First-principles data

| Compound | Symmetry | Theory | Result |
|---|---|---|---|
| C24H38Cu4I6N4O4 | P-1, #2 | r²SCAN with spin–orbit coupling | SOC-induced valence-band spin splitting 0.00 meV; valence-band spin-splitting coefficient α 0.00 eV Å; conduction band spin-splitting energy 0.00 meV; spin-splitting coefficient α for conduction electrons 0.00 eV Å |
| CeNbN3 | P21/m | r²SCAN with spin–orbit coupling | SOC-induced valence-band spin splitting 0.00 meV; valence-band spin-splitting coefficient α 0.00 eV Å; conduction band spin-splitting energy 0.00 meV; spin-splitting coefficient α for conduction electrons 0.00 eV Å |
| C10H11Cl2NO2 | Pc, #7 | r²SCAN with spin–orbit coupling | SOC-induced valence-band spin splitting 0.00 meV; conduction band spin-splitting energy 0.00 meV |
| GeF3 | P42/mcm, #132 | r²SCAN with spin–orbit coupling | SOC-induced valence-band spin splitting 0.00 meV; valence-band spin-splitting coefficient α 0.00 eV Å; conduction band spin-splitting energy 0.00 meV; spin-splitting coefficient α for conduction electrons 0.00 eV Å |
| AgSeS5 | P-1 | r²SCAN with spin–orbit coupling | SOC-induced valence-band spin splitting 0.00 meV; valence-band spin-splitting coefficient α 0.00 eV Å; conduction band spin-splitting energy 0.00 meV; spin-splitting coefficient α for conduction electrons 0.00 eV Å |
| C13H13AgN4O4S | P-1, #2 | r²SCAN with spin–orbit coupling | SOC-induced valence-band spin splitting 0.00 meV; valence-band spin-splitting coefficient α 0.00 eV Å; conduction band spin-splitting energy 0.00 meV; spin-splitting coefficient α for conduction electrons 0.00 eV Å |
| CsSr4B3O9 | Ama2, #40 | r²SCAN with spin–orbit coupling | SOC-induced valence-band spin splitting 0.00 meV; conduction band spin-splitting energy 0.00 meV |
| CaH2Cl6 | C2/c, #15 | r²SCAN with spin–orbit coupling | SOC-induced valence-band spin splitting 0.00 meV; valence-band spin-splitting coefficient α 0.00 eV Å; conduction band spin-splitting energy 0.00 meV; spin-splitting coefficient α for conduction electrons 0.00 eV Å |
| As4S4 | C2/c, #15 | r²SCAN with spin–orbit coupling | SOC-induced valence-band spin splitting 0.00 meV; valence-band spin-splitting coefficient α 0.00 eV Å; conduction band spin-splitting energy 0.00 meV; spin-splitting coefficient α for conduction electrons 0.00 eV Å |
| AgCsTeS3 | P21/c, #14 | r²SCAN with spin–orbit coupling | SOC-induced valence-band spin splitting 0.00 meV; valence-band spin-splitting coefficient α 0.00 eV Å; conduction band spin-splitting energy 0.00 meV; spin-splitting coefficient α for conduction electrons 0.00 eV Å |
| PbSO4 | Pnma, #62 | r²SCAN with spin–orbit coupling | SOC-induced valence-band spin splitting 0.00 meV; valence-band spin-splitting coefficient α 0.00 eV Å; conduction band spin-splitting energy 0.00 meV; spin-splitting coefficient α for conduction electrons 0.00 eV Å |
| Zn2Sr2O2TeS | P3m1, #156 | r²SCAN with spin–orbit coupling | SOC-induced valence-band spin splitting 0.00 meV; conduction band spin-splitting energy 0.00 meV |